Within r2SCAN meta-GGA, Ti₈RhPd₃ (P4/mmm) is found to have a formation energy of -0.50 eV/atom. Within r2SCAN meta-GGA, Sc₄BiSb₂Se (P2/m) is found to have a formation energy of -1.21 eV/atom. Bi₂MoO₆ (I4̄2m) was studied in r2SCAN meta-GGA, where its formation energy equals -1.63 eV/atom. Within r2SCAN+U, KFeP₂O₇ (P2₁/c) is found to have a formation energy of -2.41 eV/atom.